At the r²SCAN level, the (100) surface of LaFeGe3 (I4mm) (8.6 Å film) (remark: doubtful: it includes the strain energy of another functional's geometry) shows a γ_surf of 0.91 J m-2.

According to PBEsol, Zr3MoRu2Si3(010) surface (No. 38) (17.7 Å film) has a γ_surf of 2.75 J m-2.

According to PBEsol, a neutral copper-on-gallium antisite (site 3 of 3) in Ca2Ni3CuGa4 (No. 115) (30-atom cell, from the pure elements) has an E_f of 1.04 eV.

According to PBEsol, ScPb2 (No. 11) has a DOS near EF (about ±0.4 eV) of 0.626 states/eV per atom, an arithmetic mean of the Voigt and Reuss shear moduli of 28.13 GPa, an aggregate Young's modulus Y (VRH) of 73.19 GPa, a νH of 0.301, a longitudinal acoustic velocity (polycrystalline average) of 3.136 km s⁻¹ and a transverse elastic wave velocity in the polycrystal of 1.673 km s⁻¹.

According to B1WC, Be substituting for Si (site 4 of 8) in 24R-SiC (R3m) (12.5% Be) (remark: doubtful) has a total spin moment ms of the cell of 0.289 μ_B and a largest atomic spin magnetic moment of 0.174 μ_B.

According to r²SCAN, ZrTiTe3(010) surface (No. 11) (7.6 Å film) has an ionization energy of 4.72 eV.

According to HSE06+D3(BJ), a sheet of ThOI2 (R3m) (4 layers) has an ionization energy of 6.35 eV.

At the r²SCAN level, SrPdNiAl5 (Imm2) shows a ΔHf of -0.58 eV per atom.